First-principles data

* BaCo2SbAs (space group I4mm): PET-OMat-S (machine-learned potential) bulk modulus 56 GPa
* W2RhC (space group P63/mmc): DFT (PBEsol) bulk modulus 312 GPa
* Cd3BeS2Te2 (space group R3m): DFT (PBEsol) bulk modulus 53 GPa
* K2Pb2S3 (space group C2/m): LC-ωPBE bulk modulus 17 GPa
* AgAuSn (space group R-3m): DFT (PBEsol) bulk modulus 83 GPa
* NaAgTe (space group P4/nmm): PET-OMAD-S (machine-learned potential) bulk modulus 30 GPa
* InAlPAs (space group P3m1): DFT (PBEsol) bulk modulus 69 GPa
* In3AlN2Sb2 (space group Pm): DFT (PBEsol) bulk modulus 70 GPa
* Ta2NbAsP2 (space group Amm2): hybrid DFT (HSE06) bulk modulus 205 GPa
* Y4AuZn (space group P4/mmm): DFT (PBEsol) bulk modulus 56 GPa
* ZrTa3Nb4 (space group P4/mmm): DFT (PBEsol) bulk modulus 174 GPa
* HfW3 (space group P4/mmm): hybrid DFT (HSE06) bulk modulus 253 GPa
* RhPt2Mg3 (space group P4/mmm): MACE-MPA-0 (machine-learned potential) bulk modulus 115 GPa
* In3AlP3Sb (space group R3m): DFT (PBEsol) bulk modulus 61 GPa
* HfPtAgCu (space group I-4m2): PET-MAD-S 1.6 (machine-learned potential) bulk modulus 162 GPa
* ScB3N4 (space group P-43m): PET-OMAD-S (machine-learned potential) bulk modulus 266 GPa
* SnSi3 (space group P2/m): DFT (PBEsol) bulk modulus 73 GPa
* NaBeBi (space group P63/mmc): PET-OMat-S+D3(BJ) (machine-learned potential) bulk modulus 35 GPa
* Hf2RuAl3 (space group R-3m): PET-OMAD-S (machine-learned potential) bulk modulus 134 GPa
* Ba2Ga4SeS3Te4 (space group Pm): PET-MAD-S 1.6 (machine-learned potential) bulk modulus 28 GPa
* TiHf2NbC2 (space group Pm): DFT (PBEsol) bulk modulus 163 GPa
* Mg2OsRuO8 (space group P2): DFT (PBEsol) (remark: doubtful) bulk modulus 140 GPa
* BaSnN (space group P42/mmc): DFT (PBEsol) bulk modulus 56 GPa
* MgRu2Ge2 (space group I4/mmm): N12 bulk modulus 144 GPa
* Ti2HfNbC4 (space group P4mm): DFT (PBEsol) bulk modulus 273 GPa
* NiSnSb (space group F-43m): PET-OMat-S (machine-learned potential) bulk modulus 78 GPa
* ZnSnCl6 (space group R-3): PET-MAD-S 1.6+D3(BJ) (machine-learned potential) bulk modulus 39 GPa
* YSc2AlO6 (space group R3): MACE-MPA-0 (machine-learned potential) bulk modulus 127 GPa
* Ti2Pb (space group Cmcm): DFT (PBEsol) bulk modulus 112 GPa
* Mg2PdAg (space group P4/mmm): DFT (PBEsol) bulk modulus 86 GPa
* TiVW2 (space group Cmmm): MACE-MPA-0 (machine-learned potential) bulk modulus 222 GPa
* TiV2Ru (space group F-43m): AM05 bulk modulus 219 GPa